[DFT-PBEsol] TaSiC₂ [P3m1], P3m1 ordering, 12% unlike pairs: crystal density = 7.971 g/cc, mean nearest-neighbor separation = 1.962 Å, length of lattice vector a = 3.208 Å, lattice parameter c = 21.79 Å
[Stillinger-Weber (force field)] CdHg3S4 [P3m1]: V/N = 25.1 Å³ per atom
[optB88-vdW] magnesium zinc oxide (MgZnO₂) [Pmc2₁] (remark: doubtful: it includes the strain energy of another functional's geometry): total energy with respect to the P3m1-ordered phase = -2.027 meV atom⁻¹
[DFT-PBEsol] hafnium tungsten titanium oxide (HfWTi₂O₈) [Cmmm], uniaxial strain ∥ [100]: -2% (remark: doubtful): ΔE vs. the undeformed cell = 6.591 meV atom⁻¹, stress along the uniaxial loading direction (positive for tension) = -9.642 GPa
[DFT-PBE] HfZrP₂Br₂, 2D form, constrained to the HfZrAs₂Br₂ lattice: WF = 5.11 eV
[DFT-r2SCAN] silica [Pccn], biaxially strained by +1% in the (100) plane: distance from Si to its farthest first-shell neighbor = 1.622 Å, out-of-plane strain normal to (100) = -0.925 %
[PET-OMat-S (machine-learned potential)] Pb₂SnS₂Te [Imm2]: lowest ω_opt(Γ) (< 0 if imaginary) = -110.3 1/cm
[PET-OMAD-S (machine-learned potential)] yttrium gallium nitride (YGa₄N₅) [Immm] (remark: without LO-TO splitting): maximum zone-center phonon frequency (no LO-TO splitting) = 661 1/cm